Calculated properties

crystal, system, method, mean distance from S to 2 Hf neighbours (for the defect's S) [Å], net spin moment [μB]
baddeleyite-type hafnium(IV) oxide, "sulfur replacing oxygen (SO), defect charge 0, O site with CN = 3, C1 point symmetry", r²SCAN, 2.365, 0